transition-state theory on r²SCAN+rVV10 predicts that tetrakis(tert-butoxo)hafnium adsorbed on a full inhibitor layer of (dimethylamino)trimethylsilane (bound by SiMe3(NMe2) → SiC5H14N* + ½ H2; 1.9 per nm²) on Ru (0001), bare (lateral cell area 1.57 nm², under 10 Pa of gas) (remark: not checked against measurements; with estimated vibrations) has a log10 θ_eq of the intact molecule at 250 °C, neglecting reactions of -10.2. transition-state theory on HSE06-D3(BJ)//r²SCAN+rVV10 predicts that Mo(CO)6 adsorbed on amorphous HfO2 surface with 6.7 F atoms per nm² (lateral cell area 1.19 nm², under 10 Pa of gas) (remark: not checked against measurements; includes a rearrangement of the surface; one patch of a glass that a learned potential made; the slab has a lower form) has a log10 θ_eq of the intact molecule at 250 °C, neglecting reactions of -4.9. transition-state theory on rev-vdW-DF2//r²SCAN+rVV10 predicts that bis(ethylcyclopentadienyl)ruthenium adsorbed on a full inhibitor layer of iodoethane (bound by EtI → C2H5* + I*; 1.7 per nm²) on bare TiN(100) (1.78 nm² cell, gas at 10 Pa) (remark: not checked against measurements; with estimated vibrations) has a log10 θ_eq of the intact molecule at 250 °C, neglecting reactions of -0.1. transition-state theory on optB88-vdW//r²SCAN+rVV10 gives H2 adsorbed on amorphous SiO2 with 4.1 OH per nm², carrying the product of O-H* + Mo(MeCp)(CO)2(NO) → O-Mo(CO)2(NO)* + MeCpH (lateral cell area 1.45 nm², under 10 Pa of gas) (remark: not checked against measurements; one patch of a glass that a learned potential made; the slab has a lower form) a log10 θ_eq of the intact molecule at 250 °C, neglecting reactions of -8.2. transition-state theory on optB88-vdW//r²SCAN+rVV10 predicts that H2O adsorbed on a full inhibitor layer of aniline (bound by aniline → C6H6N* + ½ H2; 2.7 per nm²) on W (110), bare (lateral cell area 1.48 nm², under 10 Pa of gas) (remark: r2SCAN+rVV10 missed its lab check on layers' densities and losses) has a log10 θ_eq of the intact molecule at 250 °C, neglecting reactions of -7.9. transition-state theory on r²SCAN+rVV10 predicts that tricarbonyl(trimethylenemethane)ruthenium adsorbed on a full inhibitor layer of imidazole (bound by imidazole → C3H3N2* + ½ H2; 6.1 per nm²) on Cu (111), bare (lateral cell area 1.48 nm², under 10 Pa of gas) (remark: not checked against measurements; with estimated vibrations) has a log10 θ_eq of the intact molecule at 250 °C, neglecting reactions of -10.1. transition-state theory on r²SCAN+rVV10 gives H2 adsorbed on Si(100)-(2×1), with one H on each dimer atom, carrying the product of Ru(PhEt)(Et-chd) → Ru(PhEt)* + Et-chd (lateral cell area 1.18 nm², under 10 Pa of gas) (remark: not checked against measurements; the precursor's own reaction is doubtful) a log10 θ_eq of the intact molecule at 250 °C, neglecting reactions of -7.4. transition-state theory on rev-vdW-DF2//r²SCAN+rVV10 predicts that H2 adsorbed on amorphous MoO3 with 4.1 OH per nm² (a model of molybdenum's native oxide), carrying the product of Mo(MeCp)(CO)2(NO) → Mo(MeCp)(CO)(NO)* + CO (lateral cell area 1.46 nm², under 10 Pa of gas) (remark: not checked against measurements; one patch of a glass that a learned potential made; the precursor's own reaction is doubtful) has a log10 θ_eq of the intact molecule at 250 °C, neglecting reactions of -8.1. transition-state theory on rev-vdW-DF2//r²SCAN+rVV10 predicts that H2O adsorbed on a full inhibitor layer of butylphosphonic acid (bound by BuPO3H2 + OH* → PC4H10O3* + H2O; 5.4 per nm²) on amorphous Al2O3 surface with an OH density of 7.2 nm⁻² (lateral cell area 1.11 nm², under 10 Pa of gas) (remark: r2SCAN+rVV10 missed its lab check on layers' densities and losses; one patch of a glass that a learned potential made; the reference surface relaxed to a lower form; the slab has a lower form) has a log10 θ_eq of the intact molecule at 250 °C, neglecting reactions of -9.3.